{"formula": "Hg3SiSe2F6", "sg": "P-3m1, No. 164", "xc": "r²SCAN+rVV10", "mean Bader charge (Hg) [e]": 0.64, "mean Bader charge (Si) [e]": 3.41, "mean Bader charge (Se) [e]": -0.06, "mean Bader charge (F) [e]": -0.87}
{"formula": "N2H9AsO4", "sg": "P21/c, No. 14", "xc": "r²SCAN+rVV10", "mean Bader charge (N) [e]": -1.24, "mean Bader charge (H) [e]": 0.53, "mean Bader charge (As) [e]": 2.80, "mean Bader charge (O) [e]": -1.26}
{"formula": "Hf5ScC6", "sg": "C2/m, No. 12", "xc": "DFT-r2SCAN", "mean Bader charge (Sc) [e]": 1.73, "mean Bader charge (Hf) [e]": 2.06, "mean Bader charge (C) [e]": -2.00}
{"formula": "ScSiTe3", "sg": "P-31m, No. 162", "xc": "r²SCAN+rVV10", "mean Bader charge (Sc) [e]": 1.69, "mean Bader charge (Si) [e]": 0.72, "mean Bader charge (Te) [e]": -0.80}
{"formula": "LaY2Bi3", "sg": "Immm", "xc": "r²SCAN+rVV10", "mean Bader charge (La) [e]": 1.54, "mean Bader charge (Y) [e]": 1.71, "mean Bader charge (Bi) [e]": -1.65}
{"formula": "C24H30S2Se4", "sg": "P-1, No. 2", "xc": "r²SCAN+rVV10", "mean Bader charge (C) [e]": -0.06, "mean Bader charge (H) [e]": 0.01, "mean Bader charge (Se) [e]": 0.18, "mean Bader charge (S) [e]": 0.22}
{"formula": "Ga2Eu3As4", "sg": "C2/c, No. 15", "xc": "r²SCAN+rVV10", "mean Bader charge (Eu) [e]": 1.36, "mean Bader charge (Ga) [e]": 0.62, "mean Bader charge (As) [e]": -1.33}
{"formula": "ScIrPdGa", "sg": "F-43m", "xc": "DFT-r2SCAN", "mean Bader charge (Sc) [e]": 1.62, "mean Bader charge (Ir) [e]": -1.42, "mean Bader charge (Pd) [e]": -0.67, "mean Bader charge (Ga) [e]": 0.47}
{"formula": "trinickel boride", "sg": "P21/m, No. 11", "xc": "DFT-r2SCAN", "mean Bader charge (Ni) [e]": 0.04, "mean Bader charge (B) [e]": -0.11}
{"formula": "GaRh2Ta2Sb", "sg": "I-42d, No. 122", "xc": "DFT-r2SCAN", "mean Bader charge (Ta) [e]": 1.43, "mean Bader charge (Rh) [e]": -1.44, "mean Bader charge (Ga) [e]": 0.10, "mean Bader charge (Sb) [e]": -0.10}
{"formula": "NiMg14CuO16", "sg": "Pmmm, No. 47", "xc": "r²SCAN+U", "mean Bader charge (Cu) [e]": 1.16, "mean Bader charge (Mg) [e]": 1.74, "mean Bader charge (Ni) [e]": 1.25, "mean Bader charge (O) [e]": -1.68}
{"formula": "PdNiRb2Cl6", "sg": "Fm-3m, No. 225", "xc": "r²SCAN+U", "mean Bader charge (Rb) [e]": 0.88, "mean Bader charge (Ni) [e]": 1.15, "mean Bader charge (Pd) [e]": 0.89, "mean Bader charge (Cl) [e]": -0.63}
{"formula": "PtCoVTa", "sg": "Pmmm, No. 47", "xc": "DFT-r2SCAN", "mean Bader charge (Ta) [e]": 1.08, "mean Bader charge (V) [e]": 0.96, "mean Bader charge (Co) [e]": -0.37, "mean Bader charge (Pt) [e]": -1.67}
{"formula": "CeNaClF4", "sg": "C2/m, No. 12", "xc": "DFT-r2SCAN", "mean Bader charge (Na) [e]": 0.92, "mean Bader charge (Ce) [e]": 2.57, "mean Bader charge (Cl) [e]": -0.58, "mean Bader charge (F) [e]": -0.73}
{"formula": "SbH3C2O4F6", "sg": "Cc", "xc": "r²SCAN+rVV10", "mean Bader charge (Sb) [e]": 3.41, "mean Bader charge (H) [e]": 0.69, "mean Bader charge (C) [e]": 1.77, "mean Bader charge (O) [e]": -1.18, "mean Bader charge (F) [e]": -0.72}
{"formula": "BiGa2As", "sg": "I-42d, No. 122", "xc": "r²SCAN+rVV10", "mean Bader charge (Ga) [e]": 0.52, "mean Bader charge (Bi) [e]": -0.31, "mean Bader charge (As) [e]": -0.72}
{"formula": "Cs2ReBrCl5", "sg": "I4mm", "xc": "r²SCAN+rVV10", "mean Bader charge (Cs) [e]": 0.87, "mean Bader charge (Re) [e]": 1.77, "mean Bader charge (Br) [e]": -0.52, "mean Bader charge (Cl) [e]": -0.60}
{"formula": "Bi3Ti3Hf", "sg": "R-3, No. 148", "xc": "DFT-r2SCAN", "mean Bader charge (Hf) [e]": 1.16, "mean Bader charge (Ti) [e]": 0.82, "mean Bader charge (Bi) [e]": -1.20}
{"formula": "Ga3In", "sg": "Cmcm, No. 63", "xc": "DFT-r2SCAN", "mean Bader charge (In) [e]": 0.30, "mean Bader charge (Ga) [e]": -0.10}
{"formula": "thorium orthogermanate", "sg": "I41/amd, No. 141", "xc": "DFT-r2SCAN", "mean Bader charge (Th) [e]": 2.89, "mean Bader charge (Ge) [e]": 2.46, "mean Bader charge (O) [e]": -1.34}
{"formula": "fcc argon", "sg": "Fm-3m, No. 225", "xc": "r²SCAN+rVV10", "mean Bader charge (Ar) [e]": 0.00}
{"formula": "CsCaBi", "sg": "P4/nmm", "xc": "r²SCAN+rVV10", "mean Bader charge (Cs) [e]": 0.68, "mean Bader charge (Ca) [e]": 1.36, "mean Bader charge (Bi) [e]": -2.04}
{"formula": "dibismuth trisulfate", "sg": "R-3c, No. 167", "xc": "DFT-r2SCAN", "mean Bader charge (Bi) [e]": 2.26, "mean Bader charge (S) [e]": 4.11, "mean Bader charge (O) [e]": -1.40}
{"formula": "Cu2NaCs3Cl6", "sg": "P-3m1, No. 164", "xc": "r²SCAN+rVV10", "mean Bader charge (Cs) [e]": 0.87, "mean Bader charge (Na) [e]": 0.88, "mean Bader charge (Cu) [e]": 0.56, "mean Bader charge (Cl) [e]": -0.77}
{"formula": "Bi14O34S5", "sg": "C2, No. 5", "xc": "DFT-r2SCAN", "mean Bader charge (Bi) [e]": 1.98, "mean Bader charge (S) [e]": 3.49, "mean Bader charge (O) [e]": -1.33}
{"formula": "Y6BiSb3Te2", "sg": "C2/m", "xc": "r²SCAN+rVV10", "mean Bader charge (Y) [e]": 1.71, "mean Bader charge (Bi) [e]": -1.73, "mean Bader charge (Sb) [e]": -1.85, "mean Bader charge (Te) [e]": -1.48}
{"formula": "EuMn2P2", "sg": "P-3m1", "xc": "DFT-r2SCAN", "mean Bader charge (Eu) [e]": 1.42, "mean Bader charge (Mn) [e]": 0.86, "mean Bader charge (P) [e]": -1.57}
{"formula": "TlPHSe3", "sg": "C2/m, No. 12", "xc": "r²SCAN+rVV10", "mean Bader charge (Tl) [e]": 0.63, "mean Bader charge (P) [e]": 0.45, "mean Bader charge (H) [e]": 0.14, "mean Bader charge (Se) [e]": -0.40}
{"formula": "Y8CSe3S4", "sg": "R-3m, No. 166", "xc": "DFT-r2SCAN", "mean Bader charge (Y) [e]": 1.74, "mean Bader charge (C) [e]": -2.47, "mean Bader charge (Se) [e]": -1.57, "mean Bader charge (S) [e]": -1.68}
{"formula": "BiIn2", "sg": "P63/mmc, No. 194", "xc": "r²SCAN+rVV10", "mean Bader charge (In) [e]": 0.19, "mean Bader charge (Bi) [e]": -0.38}
{"formula": "NiCoTi4P2", "sg": "Pm, No. 6", "xc": "DFT-r2SCAN", "mean Bader charge (Ti) [e]": 1.40, "mean Bader charge (Co) [e]": -1.26, "mean Bader charge (Ni) [e]": -1.21, "mean Bader charge (P) [e]": -1.56}
{"formula": "Ni2Co", "sg": "Pm, No. 6", "xc": "DFT-r2SCAN", "mean Bader charge (Co) [e]": 0.14, "mean Bader charge (Ni) [e]": -0.07}